Simulation summary

HSE06 predicts that TiCr2AlC2 (space group P63/mmc) (+2% uniaxial strain along [0001], other dimensions held) has a computed E_g of 0.00 eV.
r2SCAN+D3(BJ) predicts that SnVTiTaS8 (space group P2/m) has a formation energy of -1.09 eV atom⁻¹.